Simulation summary

[r2SCAN] alpha-quartz silica (P3_221), (Ge_{Si} + V_{O}) complex, charge +2, atom: O with 3 Si at 1.77 to 1.82 Å, 1.8 Å from the defect: Bader charge of O (ground state) = -1.67 e, change in the Bader charge of O (from the perfect crystal) = -0.04 e
[r2SCAN] β-Ga2O3 (C2/m), Pb on Ga's site, charge +1, on the Ga site with 6 O at 1.94 to 2.07 Å: Bader charge of O (mean over 3 atoms 2.1 Å from the defect's centre) = -1.22 e, Bader charge of O (mean over 3 atoms 2.2 Å from the defect's centre) = -1.25 e, Bader charge of Ga (mean over 2 atoms 3.1 Å from the defect's centre) = 2.00 e, Bader charge of Ga (mean over 2 atoms 3.2 Å from the defect's centre) = 2.00 e, Bader charge of O (one atom 3.3 Å from the defect's centre) = -1.30 e, Bader charge of Ga (mean over 4 atoms 3.4 Å from the defect's centre) = 1.91 e
[r2SCAN on r2SCAN+rVV10 geometries] pristine (-111) facet of m-ZrO2, O atom (in HO2; bonded to O, and to 2 Zr of the surface) of reacted H2O2 (split into HO2 (on Zr) and H (on O)), coverage 0.75 per nm² (remark: other products may be lower): Bader charge of O (ground state) = -0.65 e
[r2SCAN on r2SCAN+rVV10 geometries] clean α-Al2O3(0001) surface, surface O atom (bonded to 3 Al, and to Hf of the adsorbate; level with the adsorbate-free surface's top heavy atom; one of 3 alike) beside intact adsorbed HfI4, coverage 0.73 per nm² (remark: at best metastable, as a reacted form is lower): Bader charge of O (ground state) = -1.56 e, Bader charge of O (with the core hole, counting its charge) = -0.93 e, range of the initial-state O 1s shifts over the like atoms (highest less lowest) = 0.30 eV
[r2SCAN on r2SCAN+rVV10 geometries] Ru(0001) with one hcp-bound O atom per four top-layer Ru atoms (2×2 periodicity), O atom (in C8H10O2Ru; bonded to C, and to Ru of the surface; one of 2 alike) of the adsorbed product of the step Ru(dmbd)(CO)3 → Ru(dmbd)(CO)2* + CO* (dmbd = 2,3-dimethylbutadiene), coverage 0.99 per nm² (remark: the product may have lower forms): Bader charge of O (ground state) = -1.11 e, Bader charge of O (with the core hole, counting its charge) = -0.74 e, adsorbate's gain of Bader electrons with the core hole (which overstates the charge transfer) = 0.87, range of the initial-state O 1s shifts over the like atoms (highest less lowest) = 0.05 eV
[r2SCAN on r2SCAN+rVV10 geometries] bare amorphous InGaZnO4, surface O atom (bonded to Ga and In, and to Al of the adsorbate; 0.2 Å below the adsorbate-free surface's top heavy atom) beside reacted AlMe3 (split into C2H6Al (on O and Zn) and CH3 (on In)), coverage 0.86 per nm² (remark: one small patch, and a learned potential made the glass; other products may be lower): Bader charge of O (ground state) = -1.42 e, Bader charge of O (with the core hole, counting its charge) = -0.84 e
[r2SCAN] monoclinic hafnia, (Si_{Hf} + N_{i}) complex, charge -1, on the O site with 4 Hf at 2.14 to 2.25 Å, atom: O with 1 N at 1.45 Å and 2 Hf at 2.06 to 2.09 Å, 1.5 Å from the defect: Bader charge of O (ground state) = -0.91 e, change in the Bader charge of O (from the perfect crystal) = 0.44 e
[r2SCAN on r2SCAN+rVV10 geometries] fluorinated wurtzite ZnO(10-10), with 11.9 F per nm², O atom (in CHO2; bonded to C, and to Zn of the surface) of reacted HCOOH (split into CHO2 (on Zn) and H (on O)), coverage 0.75 per nm² (remark: the surface is metastable, as it has a lower form; other products may be lower): Bader charge of O (ground state) = -1.20 e, Bader charge of O (with the core hole, counting its charge) = -0.69 e, adsorbate's gain of Bader electrons with the core hole (which overstates the charge transfer) = 0.25